Q: What does r²SCAN give for an O vacancy holding two H in amorphous In-Ga-Zn oxide (In:Ga:Zn = 1:4:1) (remark: a learned potential made the glass; not checked against measurements; the RPA puts such levels lower in energy)?
A: The standard deviation of the (+2/0) charge transition level over sites is 0.34 eV and the standard deviation among sites of the charge-state transition level (+2/0), after any energetically downhill hop in either charge state is 0.28 eV.